SrCuInSe₃ in P2₁/m, #11 / r2SCAN+rVV10 / hole effective mass along the b axis 0.36 m_0 / hole effective mass at 2° from the a axis 16 m_0
CsMgZn3P3 in Pmm2 / r2SCAN / hole effective mass along a 0.93 m_0 / hole effective mass along the b axis 1.1 m_0 / c-axis hole mass m_h,c 2.2 m_0
Rb2Al2P2S9 in Pmn21 / r2SCAN+rVV10 / hole effective mass along the b axis 1.1 m_0 / c-axis hole mass m_h,c 4.3 m_0 / hole effective mass along a 9.1 m_0
Rb2NaAl6F21 in C2 / r2SCAN / hole effective mass at 17° from the normal to the ab plane 18 m_0 / hole effective mass along the b axis 18 m_0
Rb₄PtO₂ in R3̄m, #166 / r2SCAN+rVV10 / effective hole mass parallel to the ab plane 17 m_0 / c-axis hole mass m_h,c 25 m_0
AgScSnTe₃ in P2₁/m, #11 / r2SCAN+rVV10 / hole effective mass along the b axis 0.36 m_0 / hole mass 11° off [101̄] 0.43 m_0 / hole mass 20° off [101] 0.91 m_0
CsBrO₄ in I4₁/amd, #141 / r2SCAN / effective hole mass parallel to the ab plane 6.9 m_0 / c-axis hole mass m_h,c 5.9 m_0
Ba₃CoRu₂O₉ in Cmcm, #63 / r2SCAN+U / hole effective mass along a 2.5 m_0 / hole effective mass along the b axis 4.9 m_0 / c-axis hole mass m_h,c 16 m_0